thermal ALD of Cu on Cu(111) from Cu(hfac)(vtms), then HI, then H2, doses: 10 Pa for 2 s then 100 Pa for 10 s then 100 Pa for 10 s, with 5 s purges, hfac: hexafluoroacetylacetonate, vtms: vinyltrimethylsilane, SiC5H12; a mean-field microkinetic model on r²SCAN+rVV10//rev-vdW-DF2 (worse than guessing on published processes) (remark: this model missed its lab check; a ligand's loss in the gas isn't simulated, so a lack of growth or a window may be false; the model has no sink for the precursor's carbon, so any that stays limits growth; self-limited growth); net GPC (Cu, 200 °C) 2.0 atoms/nm²; net GPC (Cu, 400 °C) 1.8 atoms/nm²